According to r²SCAN, SrMn2Si2 (#69) has a volume of 19.6 Å3/atom.
At the HSE06 level, Sn substituting for Al in Ta2AlC MAX phase (P63/mmc) (1 in 8) shows a D(E) averaged from about 0.4 eV below to about 0.4 eV above EF of 0.274 states/eV per atom.
According to GGA-PBEsol, SrRu2O6 (#162) has a volume of 13.5 Å3/atom.
At the r2SCAN+SOC level, a neutral Zn vacancy (site 1 of 8) in Zn4S2SeTe (P3m1) (48-atom cell, from the pure elements) (remark: doubtful: it includes the strain energy of another functional's geometry) shows an E_f of 2.24 eV.
At the WC level, rhenium substituting for niobium (Re_Nb) (7-fold site) in Nb5Se4 (#87) (substituted fraction x = 1/15) (remark: doubtful: it includes the strain energy of another functional's geometry) shows a ΔE_sub of 2.42 eV.
According to SCAN, a neutral antimony vacancy defect (v_Sb) (site 1 of 2) in Al6PAs3Sb2 (#6) (24-site supercell, all Δμ = 0 relative to the elemental phases) (remark: doubtful: it includes the strain energy of another functional's geometry) has an E_f of 3.56 eV.
At the MACE-MPA-0 (machine-learned potential) level, germanium substituting for aluminum (Ge_Al) (next to 6 Al and 6 Rh) in Rh2Al5 (#194) (substituted fraction x = 1/20) shows a ΔE_sub of 1.14 eV.
At the r²SCAN level, Sc9ZrIn2 (P4/mmm) shows a D(E) averaged from about 0.4 eV below to about 0.4 eV above EF of 1.282 states/eV per atom.
According to LDA, Mg14InSn (P4/mmm) has a D(E) averaged from about 0.4 eV below to about 0.4 eV above EF of 0.417 states/eV per atom.
According to r²SCAN, the (100) surface of LiAgMoO4 (I-4) (12.6 Å film) has a γ_surf of 0.33 J/m^2.
At the PET-OMat-S (machine-learned potential) level, rhenium substituting for manganese (Re_Mn) in G-phase MnAl12 (substituted fraction x = 1/4) shows a ΔE_sub of -0.41 eV.
At the HSE06 level, Sb substituting for Cd (site 3 of 3) in MgCd6Te7 (Cm) (1 in 12) shows a calculated widest band gap in the vicinity of the Fermi level of 1.067 eV, a calculated E_LUMO − E_HOMO of 1.067 eV, a M_tot per cell of 1 μ_B and a highest spin magnetic moment among all atomic sites of 0.426 μ_B.
According to r²SCAN, the (1 0 0) YAu2Ga2 surface (#139) (4.0 Å slab) has a mean NN distance of 2.654 Å, a height difference between the highest and lowest nuclei in the film of 2.667 Å and a closest atom–atom distance of 2.562 Å.
At the GGA-PBEsol level, chlorine substituting for oxygen (Cl_O) (next to 2 Bi and 2 In) in In2BiO5 (#15) (substituted fraction x = 1/20) (remark: doubtful: the average over energy may be far from the value at the Fermi level itself, and can even change the other way) shows a D(E) averaged from about 0.4 eV below to about 0.4 eV above EF of 0.232 states/eV per atom.
According to HSE06, Ag2BiO3 (Pnn2) has an E_form of -0.48 eV per atom.
According to r²SCAN, a neutral yttrium vacancy defect (v_Y) (12-fold site) in Y6GaBi2 (#189) (supercell size: 27 atoms) has an average outward relaxation of the first-neighbor shell around the defect of -0.100 Å and a maximum change in position of a host atom of 0.896 Å.